Computed values

compound  space group  case  method  remark  result
Ga4As3Bi  Pmm2  +0.75% biaxial strain in the (001) plane  RPBE  -  average DOS within approximately ±0.2 eV of the Fermi level 0.010 states/eV per atom
Al3NNi  Pm-3m, #221  -  PBEsol  doubtful  average DOS within approximately ±0.2 eV of the Fermi level 0.263 states/eV per atom
Li4Cd2PbSn  R-3m  -  r2SCAN+D3(BJ)  -  average DOS within approximately ±0.2 eV of the Fermi level 0.314 states/eV per atom
delta′-NNb  P6_3/mmc, #194  -  LDA  -  average DOS within approximately ±0.2 eV of the Fermi level 0.200 states/eV per atom; Fermi-surface average of vF 4.815 10⁵ m/s
AgPb  Pm-3m, #221  -  r2SCAN  -  average DOS within approximately ±0.2 eV of the Fermi level 0.334 states/eV per atom; Fermi-surface average of vF 11.74 10⁵ m/s
KS3Ta  Pm-3m, #221  -  revTPSS  -  average DOS within approximately ±0.2 eV of the Fermi level 0.335 states/eV per atom
Be2Ga2TaV  P-6m2, #187  -  MS2  -  average DOS within approximately ±0.2 eV of the Fermi level 0.559 states/eV per atom
NbO4Ti  I-4m2, #119  -  PW91  -  average DOS within approximately ±0.2 eV of the Fermi level 0.572 states/eV per atom; DOS spin polarization near EF 74.71 %; maximum spin magnetic moment on a single atom 0.465 μB